- a-Ta2O5 with a surface OH coverage of 4.7 per nm², reaction O-H* + Ru(tmm)(CO)3 → O-Ru(CO)3(tmm·H)* (Ru(tmm)(CO)3 = tricarbonyl(trimethylenemethane)ruthenium) at a full inhibitor layer of bis(dimethylamino)dimethylsilane (bound by SiMe2(NMe2)2 + H* → SiC4H12N* + C2H7N; 3.1 per nm²), less one molecule per cell,, lateral cell area: 1.27 nm²: rev-vdW-DF2//r2SCAN+rVV10 (remark: not checked against measurements; one patch of a glass that a learned potential made; the slab has a lower form) ΔE, separated reactants → adsorbed products -0.02 eV
- reaction Si2H6* → 2 SiH3* on Si-terminated C54-TiSi2(111) precovered with 10.3 Cl per nm², simulation cell of 1.36 nm² in the surface plane: rev-vdW-DF2 (remark: not checked against measurements; the surface itself rearranges; the layer rearranges into a lower form than its reference; an adsorbed state may be short-lived; it may split as it lands; the layer has a lower arrangement that the search missed; may include a further rebuilding of the surface) reaction energy at infinite separation of the adsorbed species 0.72 eV